First-principles data

formula, space group, functional, result
cubic PtRhV6, "Pm-3, No. 200", r²SCAN, theoretical band gap with spin-orbit coupling 0.00 eV
monoclinic Bi3Y6Sb2Te, "C2/m, No. 12", r2SCAN+rVV10, interband ε2 (3 eV) 12; interband ε2 (5 eV) 9.7